DFT results

tetragonal ZrTi2NbN4 [P4/mmm, No. 123] by SevenNet-0 (machine-learned potential) → bulk modulus K 288 GPa
In2SeS [P2/m] by rVV10 → bulk modulus K 29 GPa
ZrNiSi2 [P4/nmm] by PBEsol → bulk modulus K 144 GPa
cubic Fr2TlInI6 [Fm-3m, No. 225] by PBEsol+D3(BJ)-ATM+SOC → bulk modulus K 19 GPa
hexagonal BaNiCuSi [P63mc, No. 186] by PET-OMat-S (machine-learned potential) → bulk modulus K 64 GPa
trigonal MgTlSbCl6 [P312, No. 149] by rVV10+SOC (remark: doubtful: it relaxed to a cell whose proportions differ from the given one's by over 8%) → bulk modulus K 21 GPa
monoclinic ordered Ga0.2Al0.8As [Cm, No. 8] by GFN1-xTB (tight binding) → bulk modulus K 65 GPa
BaCaMo2O8 [I-4] by WC → bulk modulus K 71 GPa
tetragonal LaMg6Al2 [P4/mmm, No. 123] by PBEsol → bulk modulus K 46 GPa
cubic BaMgIn2 [Fm-3m, No. 225] by LDA → bulk modulus K 40 GPa
monoclinic ordered CdBr0.75Cl1.25 [Pm, No. 6] by LDA → bulk modulus K 36 GPa
orthorhombic MnCoNi4 [Pmm2, No. 25] by MEAM (force field) → bulk modulus K 186 GPa
monoclinic Y5Ge [C2/m, No. 12] by PET-OMat-S (machine-learned potential) (remark: doubtful) → bulk modulus K 39 GPa
monoclinic SrCaPbSnO6 [Pc, No. 7] by MACE-MPA-0 (machine-learned potential) → bulk modulus K 126 GPa
strontiofluorite (SrF2), input space group Pnma, No. 62 by r2SCAN → bulk modulus K 76 GPa; vs lab value: bulk modulus 74.5 GPa (fluorite, low-temperature limit)
tetragonal Zr5Ga [P4/mmm, No. 123] by HSE06 → bulk modulus K 90 GPa